Computed values

| Formula | Symmetry | Method | Remark | Formation energy per atom [eV/atom] |
|---|---|---|---|---|
| ordered In0.75Al0.25P0.75As0.25 | R3m, no. 160 | DFT-LDA | doubtful: it includes the strain energy of another functional's geometry | -0.3 |